{"compound": "Li2Mg3TiO6", "space_group": "C2/m", "method": "r2SCAN shifted to the HSE06 gap", "refractive index at 589 nm (along b)": 1.90, "refractive index at 589 nm (nearly perpendicular to the bc plane)": 1.93, "refractive index at 589 nm (at 5° from c)": 1.97}
{"compound": "Sr2Ca3As4", "space_group": "P21/c", "method": "DFT-HSE06", "calculated band gap [eV]": 1.03}